With r2SCAN, we obtain for an O atom (bonded to 2 Ga and 2 Zn at 1.90 to 2.12 Å) in amorphous gallium-zinc oxide (2:1 Ga:Zn) (defect-free, melt-quenched sample 1) (remark: such values missed their lab check; a learned potential made the glass) a C_Q(¹⁷O) of -2.29 MHz and an asymmetry parameter of the nuclear quadrupole interaction of 0.31.

Calculations on an O atom (bonded to 1 Ga and 3 Zn; 3.32 Å from the defect) at an O vacancy (charge +2; the missing O was bonded to 1 In, 1 Ga and 2 Zn; nearest metals In at 2.4 Å, Zn at 2.5 Å, Zn at 2.8 Å, Ga at 3.0 Å and Ga at 3.3 Å) in amorphous In-Ga-Zn oxide (In:Ga:Zn = 1:3:2) with r2SCAN (remark: such values missed their lab check; a learned potential made the glass; the sign means little, as η is near 1) yield a C_Q(¹⁷O) of 4.04 MHz and an asymmetry parameter of the nuclear quadrupole interaction of 0.96.

Calculations on an O atom (bonded to 2 In and 1 Zn at 1.90 to 2.16 Å) in amorphous In-Ga-Zn oxide (In:Ga:Zn = 5:1:6) (defect-free, quenched sample 2) with r²SCAN with semicore states (remark: such values missed their lab check; a learned potential made the glass) yield a C_Q(¹⁷O) of 3.27 MHz.

With LAK on r²SCAN geometries, we obtain for an O atom (neighbours In at 2.09 Å (which has 5 O), In at 2.11 Å (6 O), In at 2.12 Å (6 O); 2.71 Å from the defect) at interstitial H (charge -1; as H on metal; nearest metals Zn at 1.7 Å, In at 1.9 Å, Zn at 2.4 Å, In at 3.1 Å and Ga at 3.5 Å) in amorphous InGaZnO4 (remark: such values missed their lab check; a learned potential made the glass; usually not the lowest form at this charge) a C_Q(¹⁷O) of 5.15 MHz and an asymmetry parameter of the nuclear quadrupole interaction of 0.73.